Calculated properties

Calculations on a surface Ir atom (bonded to 9 Ir, and to N of the adsorbate; 0.2 Å above the adsorbate-free surface's top heavy atom; one of 2 alike) beside intact adsorbed HfCp(NMe2)3 on bare Ir(111) (coverage 0.98 per nm²) with RPBE ΔSCF on r²SCAN+rVV10 geometries (remark: its lab check passed, but had no case like this; partly dissociated, with a bond stretched by over 18%) yield an Ir 4f7/2 core-level binding energy relative to EF (calibrated against one experimental peak) of 60.67 eV and a ΔEB(Ir 4f7/2) relative to the substrate line of -0.14 eV.